Q: What does r2SCAN give for orthorhombic TaNiB [Cmcm, No. 63]?
A: The mean Bader basin volume (Ta) is 12.0 Å³, the mean Bader basin volume (Ni) is 12.3 Å³ and the mean Bader basin volume (B) is 8.7 Å³.

Q: What does r2SCAN give for tetragonal Y3MgPd4 [P4/mmm, No. 123]?
A: The mean Bader basin volume (Y) is 15.0 Å³, the mean Bader basin volume (Mg) is 6.7 Å³ and the mean Bader basin volume (Pd) is 27.4 Å³.

Task: estimate the r2SCAN result for monoclinic BaPd2Si2 [C2/c, No. 15].
Answer: mean Bader basin volume (Ba) 27.2 Å³, mean Bader basin volume (Pd) 23.3 Å³ and mean Bader basin volume (Si) 17.2 Å³

Q: What does r2SCAN give for tetragonal SrPt2Si2 [P4/nmm, No. 129]?
A: The mean Bader basin volume (Sr) is 16.6 Å³, the mean Bader basin volume (Pt) is 24.3 Å³ and the mean Bader basin volume (Si) is 13.2 Å³.

Q: What does r2SCAN give for hexagonal Mg4Pt2AlSi [P-6m2, No. 187]?
A: The mean Bader basin volume (Mg) is 6.3 Å³, the mean Bader basin volume (Pt) is 41.4 Å³, the mean Bader basin volume (Al) is 9.8 Å³ and the mean Bader basin volume (Si) is 20.4 Å³.

Task: estimate the r2SCAN result for orthorhombic La2Pt8Sn [Amm2, No. 38].
Answer: mean Bader basin volume (La) 20.6 Å³, mean Bader basin volume (Pt) 19.9 Å³ and mean Bader basin volume (Sn) 18.1 Å³

Q: What does r2SCAN give for tetragonal ErCo2B2 [I4/mmm, No. 139]?
A: The mean Bader basin volume (Er) is 13.9 Å³, the mean Bader basin volume (Co) is 11.0 Å³ and the mean Bader basin volume (B) is 10.5 Å³.

Q: What does r2SCAN give for Cs2LiAlH6 [P-3m1]?
A: The mean Bader basin volume (Cs) is 37.2 Å³, the mean Bader basin volume (Li) is 3.5 Å³, the mean Bader basin volume (Al) is 4.6 Å³ and the mean Bader basin volume (H) is 13.3 Å³.

Q: What does r2SCAN give for monoclinic CaAuZn11 [C2/m, No. 12]?
A: The mean Bader basin volume (Ca) is 13.8 Å³, the mean Bader basin volume (Au) is 22.1 Å³ and the mean Bader basin volume (Zn) is 15.3 Å³.

Q: What does r2SCAN give for orthorhombic CeBeH5 [Imm2, No. 44]?
A: The mean Bader basin volume (Ce) is 18.2 Å³, the mean Bader basin volume (Be) is 1.9 Å³ and the mean Bader basin volume (H) is 7.4 Å³.

Q: What does r2SCAN give for hexagonal BaMo3As3 [P63/m, No. 176]?
A: The mean Bader basin volume (Ba) is 27.4 Å³, the mean Bader basin volume (Mo) is 15.2 Å³ and the mean Bader basin volume (As) is 29.3 Å³.

Q: What does r2SCAN give for orthorhombic TiCu2Ga3 [Cmmm, No. 65]?
A: The mean Bader basin volume (Ti) is 10.7 Å³, the mean Bader basin volume (Cu) is 13.4 Å³ and the mean Bader basin volume (Ga) is 15.5 Å³.